DFT results

crystal, space group, case, functional, largest local d moment surviving at long times in the paramagnet [μB], instantaneous d-shell moment (maximum over sites) [μB], effective mass enhancement
Nb2CoSi2, C2/m, "(010) surface, 5.5 Å film", PBEsol+DMFT, 0.253, 1.777, 1.240